Simulation summary

Task: estimate the r2SCAN+U result for NiZnAg2F6 (No. 2).
Answer: C45 -2.8 GPa, C46 -0.6 GPa and C56 1.1 GPa